First-principles data

According to optPBE-vdW, a neutral Hf vacancy (site 2 of 3) in Hf3Ti2W3C4 (P3m1) (48-atom cell) (remark: doubtful: the cells may differ in a second way, such as a distortion that only some of them made, so their differences needn't come from the stated change) has a density of states within about 0.4 eV of the Fermi level of 0.754 states/eV per atom.
According to r²SCAN, an In-on-Ca substitution (InCa) in tetragonal CaCuO2 (P4/mmm) (1/8 substitution) has a substitution energy of 3.54 eV.
According to r²SCAN, a neutral As interstitial in zinc-blende AlAs (F-43m) (32-atom cell) has a largest shift of a host atom of 1.220 Å.
At the PBEsol level, the (001) facet of orthorhombic NbRuP (Pnma) (d_slab = 14.3 Å) shows a surface energy of 2.96 J/m2.
According to HSE06, a Ti-on-Al substitution (TiAl) (site 4 of 5) in rhombohedral ordered In0.375Al0.625P (R3m) (1/20 substitution) (remark: doubtful: it includes the strain energy of another functional's geometry) has a substitution energy of 0.84 eV.
According to vdW-DF-cx, La4Y2SbP3 (Amm2) (remark: doubtful: it includes the strain energy of another functional's geometry) has a formation energy of -1.23 eV/atom.
At the LDA level, tetragonal Zr4GaC (P4/mcc) shows a formation energy of -0.41 eV/atom.
At the optB88-vdW level, Br substituting for I (2-fold site) in Cd3SbClI2 (Pm) (1 in 8) shows a substitution energy of -0.19 eV.
At the rev-vdW-DF2 level, hexagonal Mg6PtGa2 (P-62m) shows a calculated band gap of 0.00 eV.
At the HSE06 level, Co8FeRu5Ni2 (I-42m) shows a calculated band gap of 0.00 eV.
According to HISS, tetragonal ordered Zr0.75Ti0.25PtPd2 (I4/mmm) has an energy of mixing from ZrPtPd2 and TiPtPd2 in the P4/mmm structure of 2.870 meV/atom.
At the r²SCAN level, the (010) facet of orthorhombic RuPdO4 (Cmmm) (d_slab = 9.5 Å) shows a density of states within about 0.2 eV of the Fermi level of 0.947 states/eV per atom.
At the HSE06 level, Si7CGe6 (R3) shows a calculated widest gap near the Fermi level of 1.185 eV and a calculated gap between filled and empty levels of 1.185 eV.
According to LDA, neutral antisite Nb on the Te sublattice (NbTe) in tetragonal Nb2Te (P4/nmm) (supercell of 24 atoms, under tellurium-rich conditions) (remark: doubtful: it includes the strain energy of another functional's geometry) has a formation energy of 3.09 eV.
According to r²SCAN, a neutral Ni vacancy (9-fold site) in CeNiZn (P-62m) (27-atom cell, from the pure elements) has a formation energy of 1.07 eV.
At the PBEsol level, a Rh-on-Si substitution (RhSi) in monoclinic Lu2Si2O7 (C2/m) (16.7% Rh-doped) shows a net spin moment of the cell of 1 μB and a largest spin moment on one atom of 0.462 μB.
At the r²SCAN level, a neutral Na monovacancy (VNa) in elpasolite K2NaFeF6 (calculated in a cell of 40 atoms) shows a mean outward shift of the defect site's first shell of neighbours of 0.074 Å and a largest shift of a host atom of 0.074 Å.
At the r²SCAN level, a neutral Zn monovacancy (VZn) (4-fold site) in trigonal Ca2Zn6Si3 (P31m) (calculated in a cell of 33 atoms) shows a density of states within about 0.4 eV of the Fermi level of 0.250 states/eV per atom.
According to SevenNet-l3i5 (machine-learned potential), tetragonal Co5Sb4 (I4/m) has a volume of 16.9 Å³/atom.
According to MS-PBEl, Y3MoC3 (Cmcm) has a density of states within about 0.4 eV of the Fermi level of 0.409 states/eV per atom.
At the r²SCAN level, Fr2Ag4Cu2Te3S (Cm) shows a density of 5.341 g/cm³, a mean distance to the nearest neighbour of 2.641 Å, a lattice constant a of 17.95 Å, a lattice constant b of 6.082 Å, a lattice constant c of 9.513 Å and a β of the conventional cell of 121.8 °.
According to HSE06, a (001)-oriented film of LaAuIn (thickness ≈ 12 Å, indices referred to the ordered cell, Sr substituted for the outermost La) has a density of states within about 0.2 eV of the Fermi level of 0.576 states/eV per atom.
At the rVV10 level, an As-on-S substitution (AsS) (site 2 of 2) in monoclinic Tl3BS3 (P2_1/m) (1/12 substitution) shows a calculated widest gap near the Fermi level of 0.429 eV and a calculated gap between filled and empty levels of 0.000 eV.
According to SCAN+rVV10, Fe3Al5 (P4/mmm) (remark: doubtful: it includes the strain energy of another functional's geometry) has a formation energy of -0.35 eV/atom.
At the r2SCAN+D3(BJ) level, Pb substituting for Sb (site 3 of 3) in Sb2Se (P-3m1) (1 in 24) (remark: doubtful) shows a lattice constant c of 17.21 Å.
According to LDA, a neutral Te monovacancy (VTe) in tetragonal Cs2TeCl4I2 (I4/m) (36-atom supercell, referenced to the pure elements) (remark: doubtful: it includes the strain energy of another functional's geometry) has a formation energy of 3.43 eV.
At the vdW-DF3-opt2 level, neutral interstitial Al (Al_i) in orthorhombic Al4NPAs2 (Pmm2) (calculated in a cell of 32 atoms) shows a density of states within about 0.4 eV of the Fermi level of 0.131 states/eV per atom.
At the PBEsol level, a Cu-on-Co substitution (CuCo) in cubic Laves phase TiCo2 (1/16 substitution) shows a substitution energy of 0.64 eV.
At the rSCAN level, a neutral Au monovacancy (VAu) (11-fold site) in tetragonal MgAu5Al (P4/mmm) (calculated in a cell of 28 atoms) shows a density of states within about 0.4 eV of the Fermi level of 0.287 states/eV per atom.
At the PBEsol level, orthorhombic NbCoAs (Pnma) shows a volume of 13.6 Å³/atom.
At the r2SCAN+D3(BJ) level, N substituting for O (1-fold site) in AgCrO3F (C2/m) (8.33% N) shows a lattice constant a of 9.129 Å, a lattice constant b of 7.587 Å, a lattice constant c of 4.862 Å, a mean distance from the doped site to its nearest neighbour of 1.663 Å and a change in volume per atom of -0.145 %.
At the r²SCAN level, the (100) surface of NiAsS (Pca21) (5.6 Å film) shows a mean distance to the nearest neighbour of 2.276 Å, a distance between the film's outermost nuclei of 4.081 Å and a shortest distance between two atoms of 2.257 Å.